OsMn₃B in P4mm | r2SCAN | elastic shear modulus: 76 GPa | elastic modulus (E): 194 GPa
CoFeLu₂C₂ in Pmmm | PBEsol | elastic shear modulus: 71 GPa | elastic modulus (E): 185 GPa
V₂ZrO₅ in C2/c | r2SCAN+U | elastic shear modulus: 88 GPa | elastic modulus (E): 231 GPa
DyK₃F₆ in P3̄1m | r2SCAN | elastic shear modulus: 7 GPa | elastic modulus (E): 19 GPa
Ga₃Cr₄V₂N₃ in Cmcm | r2SCAN | elastic shear modulus: 106 GPa | elastic modulus (E): 257 GPa
VMg₂CaO₄ in R3̄m | r2SCAN+U | elastic shear modulus: 103 GPa | elastic modulus (E): 252 GPa
MnLiSe₂ in P3̄1m | r2SCAN | elastic shear modulus: 29 GPa | elastic modulus (E): 74 GPa
Mo2Mn4Zn3Al2B2 in Cmmm | r2SCAN | elastic shear modulus: 82 GPa | elastic modulus (E): 204 GPa